| formula | functional | static refractive index n(0) | ion-clamped dielectric constant | real refractive index (589 nm) | direct-transition absorption onset at α = 1 × 10⁴ cm⁻¹ [eV] | calculated E_onset − E_g [eV] | direct-transition absorption onset at α = 10 × 10⁴ cm⁻¹ [eV] |
|---|---|---|---|---|---|---|---|
| antiperovskite Mg3BiN | r²SCAN shifted to the HSE06 gap with spin–orbit coupling | 3.47 | 12.0 | 3.94 | 1.09 | 0.24 | 1.87 |